Calculated properties

| crystal | theory | remark | result | experiment |
|---|---|---|---|---|
| amorphous Zr$_{x}$Hf$_{1-x}$O$_{2}$ (x = 0.9) on top of 4H-SiC | r²SCAN | a learned potential made the glass | dielectric film density 5.627 g/cm^3; high-frequency dielectric constant of the insulator 4.476 | - |
| CoSi$_{2}$ deposited on Si(111), with segregated Ca | r²SCAN | - | interface energy 0.61 J m-2 | - |
| Pm-3m Ti3AlC(100) on Fd-3m CoCr2O4(100) | r²SCAN+rVV10 with HSE06 band edges | this method failed a lab check: a barrier's change between two metals on one substrate | n-type Schottky barrier height 1.58 eV; p-type Schottky barrier height 2.27 eV | - |
| Al0.625Ga0.375As/GaAs on AlAs0.875Sb0.125(001) | HSE06 + SOC | - | conduction-band offset (second layer minus the first layer) -0.372 eV; valence-band offset (first layer minus the second layer) -0.375 eV; calculated energy gap of the first layer 1.860 eV; calculated energy gap of the second layer 1.112 eV | - |
| ZrTe$_{2}$(0001)/tetragonal HfO$_{2}$(101) | r²SCAN+rVV10 | this method failed a lab check: work of separation | work of separation per unit area 0.31 J m-2 | - |
| PbZrO$_{3}$(100) on Ag$_{2}$O(110) | r²SCAN+rVV10 with HSE06 band edges | - | valence-band offset (film minus the substrate) -0.53 eV; conduction-band offset (film minus the substrate) 1.98 eV | - |
| I4/mmm MoSi2(110) on Imma MgB7(001) | r²SCAN+rVV10 with HSE06 band edges | this method failed a lab check: a barrier's change between two metals on one substrate | n-type Schottky barrier height 0.61 eV; p-type Schottky barrier height 1.55 eV | - |
| amorphous Zr$_{0.8}$La$_{0.2}$O$_{1.9}$ on top of single-layer WSe$_{2}$ | r²SCAN | a learned potential made the glass; this method failed its lab check | dielectric film density 5.464 g/cm^3; high-frequency dielectric constant of the insulator 4.407 | - |
| La$_{x}$Bi$_{1-x}$ScO$_{3}$ (x = 0.5)/KTaO$_{3}$ interface on La$_{0.5}$Bi$_{0.5}$ScO$_{3}$(001) | a dielectric-dependent hybrid + SOC | - | valence-band offset (first layer minus the second layer) 0.813 eV; calculated energy gap of the first layer 3.841 eV; calculated energy gap of the second layer 3.669 eV | - |
| I-42d CdGeAs2(110) on I-42d AgGaSe2(110), fit 3 | r²SCAN+rVV10 with dielectric-dependent hybrid r²SCAN band edges | this method missed its lab check | valence-band offset (film minus the substrate) 0.79 eV; conduction-band offset (film minus the substrate) -0.36 eV | - |
| Ni$_{2}$B deposited on AlGaN$_{2}$(000$\bar{1}$) | r²SCAN | - | interface energy 2.47 J m-2 | - |
| MoP(10$\bar{1}$1)/NbFeSb(110) | r²SCAN+rVV10 with HSE06 band edges | this method failed a lab check: a barrier's change between two metals on one substrate | n-type Schottky barrier height 0.42 eV; p-type Schottky barrier height 0.84 eV | - |
| ZnSe(110) on Ge(110) | r²SCAN+rVV10 | - | valence-band offset (film minus the substrate) -1.36 eV | the interface of Ge with ZnSe: valence band offset = 1.52 eV (in size) |
| WSi2 on Si(001), with segregated Be | r²SCAN with HSE06 band edges | this method failed its lab check | n-type Schottky barrier height 0.58 eV; p-type Schottky barrier height 0.54 eV | - |
| MgSe(100)/WS$_{2}$(0001) | r²SCAN+rVV10 | - | work of separation per unit area 0.30 J m-2; shortest interatomic distance across the interface 3.49 angstrom; interface dipole barrier -0.13 eV | - |
| CdSnAs$_{2}$(110) on BAs(110) | r²SCAN+rVV10 with HSE06 band edges | - | valence-band offset (film minus the substrate) -0.06 eV; conduction-band offset (film minus the substrate) -1.63 eV | - |